Ni₇P₆O₂₄ (C2/m); HSE; theoretical minimum direct band gap 0.95 eV
La2MoC2 (Pnma); r²SCAN; worst-axis resistivity scaling figure of merit ρ0 × λ 37.6 ×10⁻¹⁶ Ω m²